Computed values

[transition-state theory on optB88-vdW//r²SCAN+rVV10] amorphous TiO2 surface with an OH density of 4.1 nm⁻² and chemisorbed O-Mo(PhEt)(PhEt·H)* formed when Mo(PhEt)2 reacts at O-H* with H transferred to one ethylbenzene ligand, reaction Mo(PhEt)(PhEt·H)* + H2 → MoH(PhEt)* + PhEt·H2, 1.46 nm² cell, gas at 10 Pa (remark: not checked against measurements; a lower path may exist; one patch of a glass that a learned potential made; other bonds change too; the precursor's own reaction is doubtful): log10 of the net rate per site in s⁻¹ at 150 °C, for this reaction in the absence of competing ones = -9.4, log10 of the net rate per site in s⁻¹ at 250 °C, for this reaction in the absence of competing ones = -6.0, log10 of the net rate per site in s⁻¹ at 350 °C, for this reaction in the absence of competing ones = -3.9, log10 of the net rate per site in s⁻¹ at 450 °C, for this reaction in the absence of competing ones = -2.6
[transition-state theory on rev-vdW-DF2//r²SCAN+rVV10] clean W(110) surface, reaction Hf(OiPr)4 → C12H27HfO4* + H* (by C-H scission; Hf(OiPr)4 = tetraisopropoxohafnium) at a full inhibitor layer of butanethiol (bound by BuSH → C4H9S* + ½ H2; 6.1 per nm²), less one molecule per cell,, 1.48 nm² cell, gas at 10 Pa (remark: not checked against measurements; assumes that the H is carried off; the reference layer relaxed to a lower form; with estimated vibrations): log10 of the net rate per site in s⁻¹ at 150 °C, for this reaction in the absence of competing ones = -16.7, log10 of the net rate per site in s⁻¹ at 250 °C, for this reaction in the absence of competing ones = -14.7, log10 of the net rate per site in s⁻¹ at 350 °C, for this reaction in the absence of competing ones = -13.4